Q: What does RPBE at r²SCAN's lattice give for a Mg–Si defect pair (Mg_{Zn}–Si_{Ga}) in IGZO (InGaZnO4) (P2/m) (Ga and Zn ordered in rows, charge +1, C1 symmetry)?
A: The mean separation of the defect's silicon atom from 4 neighbouring oxygen atoms is 1.677 Å.

Task: estimate the RPBE at r²SCAN's lattice result for a Mg–Si defect pair (Mg_{Hf}–Si_{Hf}) in monoclinic hafnia (P2_1/c) (charge -2, C1 symmetry).
Answer: mean separation of the defect's silicon atom from 4 neighbouring oxygen atoms 1.684 Å